DFT results

[DD-RSH-CAM] 4H-SiC (P63mc), Mo on Si's site, on the 2a site with 4 C neighbours at a mean 1.88 Å: nearest-neighbour Mo–C distance, charge state -1 = 2.04 angstrom, Δr(Mo) from the lattice site, q = -1 = 0.08 angstrom